[r2SCAN-D4//ωB97X-D3(BJ)] gaseous Mn(CO)3, name: tricarbonylmanganese: adiabatic ionization energy = 7.30 eV
[ωB97M-V//ωB97X-D3(BJ)] gaseous SiF2(Me-amd), name: (N,N'-dimethylacetamidinato)difluorosilicon (remark: not checked against measurements): adiabatic ionization energy = 4.70 eV
[PBE0-D3(BJ)//ωB97X-D3(BJ)] gaseous GeI4, name: germanium tetraiodide (remark: not checked against measurements): adiabatic ionization energy (the cation is rearranged) = 8.96 eV, adiabatic electron affinity = 2.75 eV
[r2SCAN-D4//ωB97X-D3(BJ)] gaseous CF3OCHF2, name: difluoromethyl trifluoromethyl ether (remark: the ion is at best metastable): adiabatic ionization energy = 12.15 eV
[B2GP-PLYP-D3(BJ)//ωB97X-D3(BJ)] gaseous ZrF, name: zirconium monofluoride (remark: not checked against measurements; a ground state's spin is unsure; spin-contaminated): adiabatic ionization energy = 6.70 eV, vertical electron affinity = 0.64 eV, adiabatic electron affinity = 0.71 eV
[ωB97M-V//ωB97X-D3(BJ)] gaseous ZrCl2(OCH2CF3), name: dichloro(2,2,2-trifluoroethoxo)zirconium (remark: not checked against measurements): adiabatic ionization energy (the cation is rearranged) = 6.85 eV
[CCSD(T)//ωB97X-D3(BJ)] gaseous GaF2I, name: difluoroiodogallium (remark: not checked against measurements): adiabatic ionization energy = 10.36 eV, adiabatic electron affinity = 1.87 eV
[B2GP-PLYP-D3(BJ)//ωB97X-D3(BJ)] gaseous RhOBr, name: bromooxorhodium (remark: not checked against measurements; a ground state's spin is unsure): adiabatic ionization energy = 9.79 eV